PBE+U predicts that orthorhombic Eu3RhZn10 (Pmmm) has a largest atomic spin magnetic moment of 6.760 μ_B.